Within r2SCAN+rVV10, Sr6Te5Se (C2/m, no. 12) (absolute temperature 600 K) is found to have a lattice thermal conductivity (a) of 3.0 W/(m K), a lattice thermal conductivity (b) of 2.8 W/(m K) and a lattice thermal conductivity (c) of 3.0 W/(m K).

Within r2SCAN+rVV10, the barium magnesium antimonide BaMg2Sb2 (I4/mmm, no. 139) (absolute temperature 300 K) is found to have a lattice thermal conductivity of 2.3 W/(m K), an isotopically pure lattice thermal conductivity of 2.4 W/(m K), a lattice thermal conductivity in 100 nm grains of 1.8 W/(m K), a lattice thermal diffusivity of 1.8 mm²/s, an isochoric heat capacity of 1.29 MJ/(m³ K) and a heat capacity weighted anharmonic linewidth percent of frequency of 2.1.

The XPS Se 3d signal of Zn2TeSe (P-4m2, no. 115) (reference: 2H-NbSe2, in space group 194) was studied in r2SCAN, where its binding energy from the valence band top equals 53.79 eV, its binding energy shift equals 0.69 eV, its initial state part of the shift equals 0.02 eV and its screening part of the shift equals 0.67 eV.

Within r2SCAN, BaGeB2S6 (P1, no. 1) is found to have an electronic permittivity of 5.73, an ionic permittivity of 4.70, a refractive index of 2.39, a birefringence of 0.121, a reflectance below the gap of 0.169 and an electronic polarisability of 29.0 Å³ per formula unit.